{"formula": "hydrogen-terminated Ge(111) surface", "case": "reaction GeH3(g) + H* → GeH4(g) (abstraction by a radical) at a surface Ge atom, periodic surface cell, 1.25 nm²", "xc": "rev-vdW-DF2//r2SCAN+rVV10", "remark": "r2SCAN+rVV10 missed its lab check on barriers", "activation energy from the adsorbed state [eV]": 0.15, "ΔE‡ measured from the infinitely separated reactants [eV]": -0.01, "reverse barrier from the adsorbed products [eV]": 0.80, "overall energy barrier including desorption (largest rise from any state to a later one) [eV]": 0.15}
{"formula": "amorphous MoO3 slab with a surface OH density of 4.1 per nm², modeling the native oxide on molybdenum", "case": "reaction O-H* + butanal → O-(butanal·H)*, simulation cell cross-section 1.46 nm²", "xc": "ωB97M-V//r2SCAN+rVV10", "remark": "r2SCAN+rVV10 missed its lab check on barriers; from a constrained structure, not a true saddle; one patch of a glass that a learned potential made", "activation barrier from the adsorbed state [eV]": 0.74, "transition-state level, with the zero of energy at the separated reactants [eV]": -0.25}
{"formula": "hydrogen-passivated Si0.5Ge0.5(100)-2×1 surface with a single H bonded to every dimer atom", "case": "etch step (*Ge)2(*SiH)GeH + NF2(g) → (*Ge)2(*SiH)Ge• + NHF2(g) (NF2• taking H), supercell cross-section 1.22 nm²", "xc": "RPBE//r2SCAN+rVV10", "remark": "r2SCAN+rVV10 missed its lab check on barriers; one random arrangement of the alloy; semilocal DFT tends to lower or remove radicals' barriers", "activation energy from the adsorbed state [eV]": 0.17, "transition-state energy minus the sum of the isolated reactant energies [eV]": 0.31, "reverse barrier from the adsorbed products [eV]": 0.41, "overall energy barrier (largest increase from any state to a subsequent one, including desorption) [eV]": 0.31}
{"formula": "α-cristobalite SiO2(101) with 4.9 single silanols per nm²", "case": "etch step (*O)3SiF + CF4(g) → (*O)2SiF2 + *OCF3 (CF4 breaking the Si-O back bond), 1.63 nm² cell", "xc": "HSE06-D3(BJ)//r2SCAN+rVV10 with a CCSD(T) cluster correction", "remark": "r2SCAN+rVV10 missed its lab check on barriers", "activation energy from the adsorbed state [eV]": 3.86, "transition-state energy minus the sum of the isolated reactant energies [eV]": 3.69, "reverse activation barrier [eV]": 3.24, "largest energy rise from any state to a later one on the reaction profile (overall barrier) [eV]": 3.86}
{"formula": "bare Pt(111) slab", "case": "reaction BuPO3H2 → O2P(OH)Bu* + H* (by O-H scission; BuPO3H2 = butylphosphonic acid), simulation cell cross-section 1.07 nm²", "xc": "rev-vdW-DF2//r2SCAN+rVV10", "remark": "r2SCAN+rVV10 missed its lab check on barriers; its electronic state is in doubt", "activation barrier from the adsorbed state [eV]": 0.68, "transition-state level, with the zero of energy at the separated reactants [eV]": -0.59}
{"formula": "bare InN(11-20) surface", "case": "reaction Si (adatom) + In (top layer) → Si (top layer) + In (adatom) (an adatom's exchange into the top layer), periodic surface cell, 1.40 nm²", "xc": "rev-vdW-DF2//r2SCAN+rVV10", "remark": "not checked against measurements", "energy barrier [eV]": 0.07, "barrier for the reverse reaction [eV]": 2.40}
{"formula": "otherwise clean Si0.75Ge0.25(001)-2×1, strained to the lattice of Si (−1.0%)", "case": "reaction Cl* + H* → HCl(g) (recombinative desorption) at the two atoms of one dimer (Si-Cl and Ge-H), 2.36 nm² cell", "xc": "HSE06-D3(BJ)//r2SCAN+rVV10", "remark": "r2SCAN+rVV10 missed its lab check on barriers; no saddle was found; one random arrangement of the alloy", "energy barrier [eV]": 2.38, "overall energy barrier including desorption (largest rise from any state to a later one) [eV]": 2.38}
{"formula": "amorphous HfO2 with 6.7 OH/nm²", "case": "reaction SiMe(NMe2)3 → SiMe(NMe2)2* + NMe2* (SiMe(NMe2)3 = tris(dimethylamino)(methyl)silane), simulation cell cross-section 1.19 nm²", "xc": "r2SCAN+rVV10", "remark": "this method missed its lab check on barriers; one patch of a glass that a learned potential made", "activation barrier from the adsorbed state [eV]": 1.51, "transition-state level, with the zero of energy at the separated reactants [eV]": 0.26}
{"formula": "β-ZrF4 (100) facet", "case": "ligand transfer F* + AlCl2(CH3) → Cl* + AlFCl(CH3), which hands Cl to a top Zr atom (originally bonded to 6 F), 1.54 nm^2 surface supercell", "xc": "RPBE//r2SCAN+rVV10", "remark": "r2SCAN+rVV10 missed its lab check on barriers; a higher saddle may lie on the way", "activation energy from the adsorbed state [eV]": 0.04, "relative energy of the transition state, with the separated reactants as zero [eV]": 0.07, "reverse barrier from the adsorbed products [eV]": 0.10, "overall barrier including desorption (largest rise from any state to a later one) [eV]": 0.19}
{"formula": "bare TiN(100) surface", "case": "reaction acetone → C3H6O* (in which its C bonds to the surface's N), simulation cell cross-section 1.16 nm²", "xc": "optB88-vdW//r2SCAN+rVV10", "remark": "r2SCAN+rVV10 missed its lab check on barriers", "activation barrier from the adsorbed state [eV]": 0.70, "transition-state level, with the zero of energy at the separated reactants [eV]": -0.45}
{"formula": "H-terminated Si(001)-(2×1) under +3.0% biaxial strain", "case": "reaction H* + H* → H2(g) (recombinative desorption) at the two atoms of one dimer (Si-H and Si-H), periodic surface cell, 2.51 nm²", "xc": "RPBE//r2SCAN+rVV10", "remark": "r2SCAN+rVV10 missed its lab check on barriers", "energy barrier [eV]": 2.52, "reverse barrier from the adsorbed products [eV]": 0.67}
{"formula": "a-Si3N4 with 4.3 NH2/nm² and 4.3 NH/nm²", "case": "reaction C6H5S* + H2O → PhSH + OH* at a full inhibitor layer of benzenethiol (bound by PhSH + NH2* → C6H5S* + NH3; 3.4 per nm²), simulation cell cross-section 1.16 nm²", "xc": "rev-vdW-DF2//r2SCAN+rVV10", "remark": "r2SCAN+rVV10 missed its lab check on layers' densities and losses; its edge-sharing tetrahedra may be unusually reactive; one patch of a glass that a learned potential made; the slab has a lower form", "activation barrier from the adsorbed state [eV]": 1.12, "transition-state level, with the zero of energy at the separated reactants [eV]": 0.83, "ΔE, separated reactants → adsorbed products [eV]": -0.66, "E(separated products) − E(separated reactants) [eV]": -0.08, "gaseous product desorption energy [eV]": 0.58}
{"formula": "Sc2O3 with an amorphous structure", "case": "reaction Sc-O + H2O → Sc-OH + H-O of one molecule with one Sc-O bond, bond with the minimum transition-state energy among those sampled", "xc": "r2SCAN on r2SCAN+rVV10 geometries", "remark": "barely checked against measurements; a learned potential made the glass; probably about 0.2 eV too low, to judge by coupled cluster on molecules; the search is unsure in glasses with a metal; the molecule may have easier ways to react; the attacked bond doesn't fully break", "E_a (from the molecule's lowest state next to the bond) [eV]": 0.59}
{"formula": "(0001) face of ruthenium with atomic oxygen adsorbed in one of every four hcp hollows (2×2 periodicity)", "case": "reaction MoF6 → MoF5* + F*, simulation cell cross-section 1.01 nm²", "xc": "RPBE//r2SCAN+rVV10", "remark": "r2SCAN+rVV10 missed its lab check on barriers", "activation barrier from the adsorbed state [eV]": 0.02, "transition-state level, with the zero of energy at the separated reactants [eV]": 0.93}
{"formula": "Al2O3 with an amorphous structure", "case": "reaction Al-O + H2 → Al-H + H-O of one molecule with one Al-O bond, bond with the minimum transition-state energy among those sampled", "xc": "r2SCAN+rVV10", "remark": "barely checked against measurements; a learned potential made the glass; probably about 0.2 eV too low, to judge by coupled cluster on molecules; the search is unsure in glasses with a metal", "E_a (from the molecule's lowest state next to the bond) [eV]": 0.29}
{"formula": "fluorinated monoclinic ZrO2(-111), with 18.0 F per nm²", "case": "ligand transfer F* + GeCl4 → Cl* + GeFCl3, which hands Cl to a top Zr atom (originally bonded to 5 F and 3 O), 1.33 nm² cell", "xc": "r2SCAN+rVV10", "remark": "this method missed its lab check on barriers; a higher saddle may lie on the way; the starting site has a lower form; the surface is metastable, as it has a lower form", "activation energy from the adsorbed state [eV]": 0.84, "relative energy of the transition state, with the separated reactants as zero [eV]": 0.36, "reverse barrier from the adsorbed products [eV]": 0.08, "overall barrier including desorption (largest rise from any state to a later one) [eV]": 0.96}
{"formula": "bare GaP(110) surface", "case": "reaction Te (adatom) + P (top layer) → Te (top layer) + P (adatom) (an adatom's exchange into the top layer), periodic surface cell, 1.25 nm²", "xc": "r2SCAN+rVV10", "remark": "not checked against measurements; a lower path may exist", "energy barrier [eV]": 1.95, "barrier for the reverse reaction [eV]": 1.14}
{"formula": "bare Cu(111) slab", "case": "reaction RuCp2 → C10H9Ru* + H* (by C-H scission; RuCp2 = bis(cyclopentadienyl)ruthenium), simulation cell cross-section 0.88 nm²", "xc": "RPBE//r2SCAN+rVV10", "remark": "r2SCAN+rVV10 missed its lab check on barriers", "activation barrier from the adsorbed state [eV]": 1.40, "transition-state level, with the zero of energy at the separated reactants [eV]": 1.85}
{"formula": "amorphous Ta2O5 with 4.7 OH/nm²", "case": "reaction C4H12NSi* + H2 → C4H13NSi + H* at a full inhibitor layer of bis(dimethylamino)dimethylsilane (bound by SiMe2(NMe2)2 + H* → SiC4H12N* + C2H7N; 3.1 per nm²), simulation cell cross-section 1.27 nm²", "xc": "ωB97M-V//r2SCAN+rVV10", "remark": "r2SCAN+rVV10 missed its lab check on layers' densities and losses; from a constrained structure, not a true saddle; one patch of a glass that a learned potential made; the slab has a lower form", "activation barrier from the adsorbed state [eV]": 2.60, "transition-state level, with the zero of energy at the separated reactants [eV]": 2.56}
{"formula": "clean C54-TiSi2(001) surface", "case": "reaction MoO2Cl2 → MoOCl* + O* + Cl* (in which further bonds part too), simulation cell cross-section 1.57 nm²", "xc": "RPBE//r2SCAN+rVV10", "remark": "r2SCAN+rVV10 missed its lab check on barriers; a lower path may exist; other bonds change too; the slab has a lower form", "activation barrier from the adsorbed state [eV]": 0.31, "transition-state level, with the zero of energy at the separated reactants [eV]": -3.18}
{"formula": "4H-SiC(0001) with bilayer-height steps and H termination away from the reaction site", "case": "reaction SiH2Cl2(g) → SiHCl2* + H* (dissociative adsorption) at two neighbouring atoms of a step's edge (bare C and bare C), periodic surface cell, 2.62 nm²", "xc": "ωB97M-V//r2SCAN+rVV10", "remark": "r2SCAN+rVV10 missed its lab check on barriers; a spin crossing wasn't calculated", "activation energy from the adsorbed state [eV]": 0.36, "ΔE‡ measured from the infinitely separated reactants [eV]": -0.01, "barrier for the reverse reaction [eV]": 4.14, "maximum uphill energy along the reaction pathway, from any state to any later one [eV]": 0.36}
{"formula": "AlN(0001) surface terminated by NH2 on three quarters of the top Al and by NH3 on the remaining quarter", "case": "reaction N-H* + Ru(cymene)(chd) → N-Ru(cymene)(chd·H)* (Ru(cymene)(chd) = (1,3-cyclohexadiene)(p-cymene)ruthenium), simulation cell cross-section 1.00 nm²", "xc": "optB88-vdW//r2SCAN+rVV10", "remark": "r2SCAN+rVV10 missed its lab check on barriers; a higher saddle may lie on the way; a lower path may exist; crowded by its periodic images; the polar slab has an unscreened field", "activation barrier from the adsorbed state [eV]": 2.22, "transition-state level, with the zero of energy at the separated reactants [eV]": 1.09}
{"formula": "clean Ge(001)-2×1", "case": "reaction Si2H6(g) → Si2H5* + H* (dissociative adsorption; Si2H5 goes to the Sn atom and H to the Ge atom) at neighbouring atoms of two dimers in one row (bare Ge and bare Sn), 2.56 nm² cell", "xc": "rev-vdW-DF2//r2SCAN+rVV10", "remark": "r2SCAN+rVV10 missed its lab check on barriers", "activation energy from the adsorbed state [eV]": 0.73, "ΔE‡ measured from the infinitely separated reactants [eV]": 0.30, "barrier for the reverse reaction [eV]": 1.06, "maximum uphill energy along the reaction pathway, from any state to any later one [eV]": 0.73}
{"formula": "Cu2O(100) with 5.6 bridging OH per nm² (a model of copper's native oxide)", "case": "reaction Hf(NO3)4 → Hf(NO3)3* + NO3*, 1.43 nm² cell", "xc": "optB88-vdW//r2SCAN+rVV10", "remark": "r2SCAN+rVV10 missed its lab check on barriers", "activation barrier from the adsorbed state [eV]": 1.34, "transition-state level, with the zero of energy at the separated reactants [eV]": -0.38}
{"formula": "bare amorphous InGaZnO4", "case": "etch step Br2(g) → Br (on 1 In and 1 Zn) + Br (on 1 O) (Br2 breaking its Br-Br bond), 1.16 nm² cell", "xc": "RPBE//r2SCAN+rVV10", "remark": "not checked against measurements; a lower path may exist; one patch of a glass that a learned potential made", "activation barrier (from an intermediate) [eV]": 0.48, "transition-state energy minus the sum of the isolated reactant energies [eV]": -0.04, "reverse activation energy from an intermediate [eV]": 0.11, "largest energy rise from any state to a later one on the reaction profile (overall barrier) [eV]": 0.48}
{"formula": "clean anatase TiO2(101) surface", "case": "etch step Br2(g) → Br (on 1 O) + Br (on 1 Ti) (Br2 breaking its Br-Br bond), supercell cross-section 1.16 nm²", "xc": "r2SCAN+rVV10", "remark": "not checked against measurements; a lower path may exist", "activation energy from the adsorbed state [eV]": 1.10, "transition-state energy minus the sum of the isolated reactant energies [eV]": 0.59, "reverse activation barrier [eV]": 0.36, "largest energy rise from any state to a later one on the reaction profile (overall barrier) [eV]": 1.10}
{"formula": "amorphous Si2N2O with surface coverages of 1.7 nm⁻² for NH2, 3.4 nm⁻² for OH and 3.4 nm⁻² for NH", "case": "reaction O-H* + SiH3Me → O-SiH2Me* + H2 (SiH3Me = methylsilane), simulation cell cross-section 1.18 nm²", "xc": "r2SCAN+rVV10", "remark": "this method missed its lab check on barriers; its edge-sharing tetrahedra may be unusually reactive; one patch of a glass that a learned potential made; the slab has a lower form", "activation barrier from the adsorbed state [eV]": 1.37, "transition-state level, with the zero of energy at the separated reactants [eV]": 0.97}
{"formula": "bare Ir(111)", "case": "reaction HfCl4 → HfCl3* + Cl* (dissociative adsorption), 1.02 nm² cell", "xc": "r2SCAN+rVV10", "remark": "this method missed its lab check on barriers; the saddle may be that of another motion", "activation energy from the adsorbed state [eV]": 0.49, "ΔE‡ measured from the infinitely separated reactants [eV]": -1.80, "barrier for the reverse reaction [eV]": 0.15, "maximum uphill energy along the reaction pathway, from any state to any later one [eV]": 0.49}
{"formula": "β-Ga2O3(010), hydroxylated, terminal OH 5.8 nm⁻², bridging OH 5.8 nm⁻²", "case": "reaction O-H* + TiCl4 → O-TiCl3* + HCl (first ligand exchange), periodic surface cell, 1.37 nm²", "xc": "HSE06-D3(BJ)//r2SCAN+rVV10", "remark": "r2SCAN+rVV10 missed its lab check on barriers; other bonds change too", "energy barrier measured from an intermediate [eV]": 0.72, "ΔE‡ measured from the infinitely separated reactants [eV]": -1.42, "reverse activation energy from an intermediate [eV]": 0.84, "overall energy barrier including desorption (largest rise from any state to a later one) [eV]": 1.15}
{"formula": "H/GaN(000-1)", "case": "reaction SiH4(g) + H* → SiH3* + H2(g) (exchange with a surface group; the molecule's H atom bonds to the surface group's H atom, and the rest of the molecule stays on the surface) at a surface N atom, H on 3 of every 4 surface atoms, 1.05 nm² slab cell", "xc": "RPBE//r2SCAN+rVV10", "remark": "not checked against measurements", "activation energy from the adsorbed state [eV]": 0.84, "ΔE‡ measured from the infinitely separated reactants [eV]": 1.07, "reverse barrier from the adsorbed products [eV]": 0.85, "overall energy barrier including desorption (largest rise from any state to a later one) [eV]": 1.07}